First-principles data

| Crystal | Symmetry | Case | Functional | Outward relaxation of surface Cu atoms relative to the slab center [Å] | Outward relaxation of surface Bi atoms relative to the slab center [Å] | Outward relaxation of surface Pt atoms relative to the slab center [Å] |
|---|---|---|---|---|---|---|
| BiCuPtS3 | P212121, orthorhombic | (010) face, outermost layer BiCuPtS3, subsurface BiCuPtS3 | DFT (r2SCAN) | -0.40 | -0.24 | -0.23 |